Calculated properties

## NaCeSe2 (space group R-3m)
r²SCAN+rVV10 results
shortest Ce–Se distance: 2.98 Å
shortest Na–Se distance: 3.05 Å